Simulation summary

the aqueous cleavage of the Si-C bond of SiF3-C2H5 (a cluster model of a low-k film, as made or after a plasma) by F⁻, 3 further explicit waters, etchant at 1 mol/L, associative path by LC-ωPBE-D3(BJ)/SMD//B3LYP-D4 (remark: this method missed its lab check) → free energy of activation ΔG_act (25 °C, max. rise from reactants or any prior minimum, even off-path) 129.6 kJ mol⁻¹, log10(k_Eyring/s⁻¹) per bond at 25 °C with 1 mol/L etchant -9.9
TiO2 glass, reaction Ti-O + H2S → Ti-SH + H-O of one molecule with one Ti-O bond, after reaction at a single typical 2.17 Å bond, target Ti originally 6-fold coordinated by O, leaving O 3-fold by Ti at 102° and 112° to the bond by r2SCAN+rVV10 (remark: a learned potential made the glass; other bonds change too; the attacked bond doesn't fully break) → Ti···O separation of the attacked centre and the leaving atom 2.21 Å, Ti–S distance (attacked atom to the molecule's S) 2.71 Å, distance d(S–H) between the molecule's S and the H being transferred 3.60 Å, leaving O–transferred H separation 1.01 Å
Al3Sc (L12, Cu3Au structure type), Σ5 (310)[001] symmetric tilt GB, Mg on Sc site, solute on the Sc site 2.2 Å away from the interface plane, boundary area of 1.06 nm² per solute atom by r2SCAN (remark: not checked against measurements) → segregation energy E_seg (zero: solute substituting in bulk Al3Sc, negative: bound) -0.44 eV
hydrogenated amorphous SiC with 42 atomic percent hydrogen (simulated as Si40C44H60), reaction Si-Si + HBr → Si-Br + H-Si of one molecule with one Si-Si bond, at one 2.31 Å bond picked as typical, with the attacked Si bonded to 1 H, 2 C and 1 Si, and the leaving Si to 2 C and 2 Si at angles of 103°, 113° and 114° to the bond, with the molecule beside it, before it reacts by r2SCAN+rVV10 (remark: the glass is a bond-switching model) → distance between the attacked and leaving Si atoms 2.30 Å, Si–Br distance (attacked atom to the molecule's Br) 3.65 Å, distance d(Br–H) between the molecule's Br and the H being transferred 1.46 Å, leaving Si–transferred H separation 3.89 Å
elementary step *SiBr2Cl → *SiBrCl + *Br on tetragonal-phase MoSi2(110) with mixed Mo/Si termination by harmonic transition-state theory on optB88-vdW//rev-vdW-DF2 (remark: the same calculation in rev-vdW-DF2 missed its lab check on barriers) → log10 of the forward rate constant in s⁻¹ at 200 °C 10.6, log10 of the forward rate constant in s⁻¹ at 300 °C 10.9, log10 of the forward rate constant in s⁻¹ at 400 °C 11.2, log10 of the backward rate constant in site⁻¹ s⁻¹ at 300 °C and unit coverages 10.2
substitutional chlorine impurity (Cl_O) in amorphous In-Ga-Zn-O of composition In:Ga:Zn = 5:1:3 by HSE06 (relaxed in HSE06) (remark: a learned potential made the glass; not checked against measurements; the sites that gave a value needn't be typical) → standard deviation σ of the site-resolved reaction energies for filling oxygen vacancies of charge 0 from ½Cl2 to give defects of charge +1 with the Fermi level at the bottom of the conduction band 0.69 eV, standard deviation σ of the site-resolved reaction energies for filling oxygen vacancies of charge +2 from ½Cl2 to give defects of charge +1 with the Fermi level at the bottom of the conduction band 1.00 eV
amorphous InGaO_x (In/Ga = 3/1), O atom (bonded to 4 In; 3.36 Å from the defect) at an O vacancy (charge 0; the missing O was bonded to 3 In and 1 Ga; nearest metals Ga at 1.6 Å, In at 2.0 Å, In at 2.3 Å, In at 2.7 Å and Ga at 3.4 Å) by HSE06 on r2SCAN geometries (remark: such values missed their lab check; a learned potential made the glass; it may ionize in a larger cell) → oxygen-17 quadrupolar coupling C_Q -2.48 MHz
cubic C (Fd-3m, #227), Pd at a substitutional site (Pd_C), charge 0, spin 1, about C3v symmetry, nucleus: C with 4 C at 1.52 to 1.55 Å, 3.87 Å from the atom with the most spin, mean of 3 alike by r2SCAN on HSE06 geometries → spin-up minus spin-down electron count in the atom's Voronoi cell 0.019 electrons
the reaction Ni(iPr-dad)2* → Ni(CH3CH(CH3)NCHCHNC(CH3)CH3)(iPr-dad)* + H* on Ni/Si-terminated NiSi(111) precovered with 2.6 H per nm², 1.54 nm² cell, iPr-dad: 1,4-diisopropyl-1,4-diazabutadiene by RPBE//rev-vdW-DF2 (remark: it binds differently on the clean surface) → ΔETS relative to the clean surface (gas-phase reference for both) 0.36 eV
Q³ α-cristobalite SiO2(101) surface (4.9 SiOH nm⁻²), band of the O-H stretch of OH bonded to Hf and Si (one mode per cell) at the reacting site before the step Hf-O-H* + SiH(NMe2)3 → Hf-O-SiH(NMe2)2* + HNMe2 (earlier: HfCl4 binds at O-H and loses Cl as HCl, then H2O replaces the grafted group's Cl with OH, releasing HCl (three times)), 1.6 nm² surface cell by PBEsol (remark: not checked against measurements; rough, from few k-points) → IR band intensity per simulation cell (sum over both field directions parallel to the surface) 170 km/mol
amorphous InGaZnO4 with an amorphous HfO2 overlayer, O atom (bonded to 1 H at 0.99 Å and 3 Hf at 2.13 to 2.67 Å; bonded to the added H; 2.6 Å into the amorphous HfO2 from the interface) at interstitial H (charge +1; 1.7 Å into the amorphous HfO2 from the interface) in a stack by r2SCAN ΔSCF on HSE06 geometries (remark: atoms' shifts narrowly missed their lab check; one small model of the interface) → O 1s core-electron binding energy shift (ΔCEBE), zeroed at the interior average of the amorphous HfO2 film without the defect 1.68 eV
O-vacancy defect near the interface between HfO2 and GaN(0001), 0.8 Å into the amorphous HfO2 from interface 1, the Ga face, (0001), of GaN against HfO2, total charge +1, reaction: H in the O vacancy → the vacancy + H on a nearby anion by r2SCAN + harmonic transition-state theory (remark: one path at one site in one model; the products have a lower arrangement; only H's modes are counted; no tunnelling; not checked against measurements) → reverse H/D kinetic isotope effect at 125 °C 4.2, reverse H/D kinetic isotope effect at 400 °C 2.5
CH adsorbed on Al/Co-terminated CoAl(110) precovered with 7.7 Al(CH3) per nm², 0.91 nm² cell by optB88-vdW//rev-vdW-DF2 (remark: the same calculation in rev-vdW-DF2 missed its lab check on clean surfaces) → formation energy w.r.t. CH4(g) + H2(g) 1.67 eV, adsorption energy penalty vs. the clean surface (positive = weaker binding) 0.74 eV
amorphous GaZnO_x (Ga/Zn = 1/2), Zn atom (bonded to 4 O; 3.79 Å from the defect) at interstitial H (charge -1; as a hydroxyl; nearest metals Zn at 2.4 Å, Zn at 2.4 Å, Zn at 2.4 Å, Zn at 2.7 Å and Ga at 2.9 Å) by r2SCAN (remark: not checked against measurements; a learned potential made the glass; it may ionize in a larger cell; metals trap two of the electrons, and in HSE06 such forms are almost never as stable as charge +1; includes a lasting rearrangement of the glass; without the cell's charged background, about 0.2 eV higher per unit of positive charge; with the core hole its sign may differ) → Zn 1s binding energy shift without final-state effects, relative to the Zn average in the defect-free film -0.61 eV, change in the atom's initial-state Zn 1s binding energy on introducing the defect 0.10 eV
bare Ru(0001), band of the symmetric C-H stretch of CH2 bonded to C and three Ru (one mode per cell) at the reacting site after the step ZnEt2 → ZnEt* + Et*, 1.0 nm² cell by PBEsol (remark: such values missed their lab check in r2SCAN+rVV10; the product may have lower forms) → wave number (harmonic) 2149 cm^-1
excess Sc atom in non-crystalline Si2N2O, charge q = +3, EF − E_VBM = Eg/2, mean of the per-cell minimum-energy sites by r2SCAN+rVV10 on r2SCAN geometries (remark: not checked against measurements; a learned potential made the glass; the guest binds to a flaw of the glass in some cells) → incorporation energy with respect to bulk Sc 0.40 eV, formation energy with μ_Sc set to the energy of an isolated Sc atom -3.80 eV
splitting of H2* into 2 H* on Si-terminated Mo3Si(110) with Cl precoverage of 8.9 per nm², supercell area of 1.35 nm² by RPBE//rev-vdW-DF2 (remark: the saddle has no imaginary mode on a rigid slab; the saddle is mainly another motion than the bond's breaking; it binds differently on the clean surface) → ΔETS relative to the clean surface (gas-phase reference for both) 0.66 eV
amorphous InGaO_x (In/Ga = 1/2), O atom (bonded to 1 In and 2 Ga; 2.94 Å from the defect) at an O vacancy with two H 3.5 and 4.1 Å away (charge 0; as two H on metals; the missing O was bonded to 1 In and 2 Ga; the metals nearest to the vacant site are Ga at 2.0 Å, In at 2.0 Å, Ga at 2.3 Å, In at 3.0 Å and In at 3.5 Å) by LAK on r2SCAN geometries (remark: such values missed their lab check; a learned potential made the glass) → oxygen-17 quadrupolar coupling C_Q 5.33 MHz
platinum in place of an tantalum atom in amorphous TaC, averaged over the different sites by PBEsol on r2SCAN geometries (remark: not checked against measurements; a learned potential made the glass; some hops don't start from their lowest state; only 2 sites gave a value; sites were chosen for an easy hop of the host's atom) → solute–vacancy binding energy for an adjacent Ta vacancy (positive = attraction) -0.17 eV
cubic Y2O3 (Ia-3), Ca on Y's site next to Zr on Y's site, charge +1, spin 1/2, on the Y site with 6 O at a mean 2.28 Å and the Y site with 6 O at a mean 2.28 Å, about C1 symmetry, nucleus: O with 3 Y at 2.30 to 2.54 Å and 1 Ca at 2.50 Å, with the most spin by r2SCAN on HSE06 geometries → ¹⁷O quadrupolar coupling constant CQ -11.8 MHz, spin-up minus spin-down electron count in the atom's Voronoi cell 0.641 electrons
COOH adsorbed on the Mo(321) surface precovered with 1.2 × 10^14 C6H6/cm², supercell area of 1.67 nm² by rev-vdW-DF2 → shortest O–Mo bond length between adsorbate and surface 2.19 Å, shortest C–Mo bond length between adsorbate and surface 2.12 Å, max. O-C bond length (adsorbate) 1.36 Å, internal O-H bond length of the adsorbate 0.98 Å
amorphous InGaZnO4 (cooled at 3 K/ps), Zn atom (bonded to 4 O; 2.36 Å from the defect) at an O vacancy with one H 4.4 Å away (charge +1; as H on metal; the missing O was bonded to 2 Ga and 1 Zn; the metals nearest to the vacant site are Ga at 1.8 Å, Ga at 2.0 Å, Zn at 2.7 Å, Zn at 2.9 Å and Zn at 3.2 Å) by r2SCAN (remark: such values missed their lab check; a learned potential made the glass) → ⁶⁷Zn NQCC (C_Q) 34.1 MHz, asymmetry ηQ of the quadrupole coupling tensor 0.09
Si at a Σ = 13 (431)[-111] symmetric tilt GB in face-centred cubic Cu, 0.98 nm² per solute atom by r2SCAN (remark: this method missed its lab check) → min E_seg vs. substitutional solute in bulk Cu (E_seg < 0: segregation favored) -0.36 eV
Si3N4/Al0.25Ga0.75N structure with polar interfaces, N atom (bonded to 4 Si at 1.75 to 1.93 Å; 2.1 Å from the defect's centre; 4.2 Å into the amorphous Si3N4 from the interface at the N face (000-1) of Al0.25Ga0.75N) at an N vacancy (charge +1; 4.0 Å into the amorphous Si3N4 from the interface at the N face (000-1) of Al0.25Ga0.75N) in a stack by HSE06 (remark: one small model of the interface) → ground-state IAO charge of N -1.02 e